rVV10 run on CaI6MgRb2 (Pm) finished: electron band mass = 0.35 m₀
rVV10 run on HITeZr (R3m) finished: electron band mass = 0.65 m₀